Calculated properties

Task: estimate the r²SCAN result for the v_Sc^{0} defect in AsSSc in P4/nmm, no. 129.
Answer: vacancy-induced change in total magnetic moment 0.00 μ_B

Q: What does r2SCAN+rVV10 give for a neutral Ru vacancy in KRu2Sb2 in I4/mmm?
A: The vacancy-induced change in total magnetic moment is 0.00 μ_B.

Task: estimate the r2SCANh result for the Va_O^{0} defect in α-O7V2Zn2 in C2/c, no. 15.
Answer: vacancy-induced change in total magnetic moment 0.00 μ_B

Q: What does r²SCAN give for the v_O^{0} defect in HgMg3O4 in Pm-3m, no. 221?
A: The vacancy-induced change in total magnetic moment is 0.00 μ_B.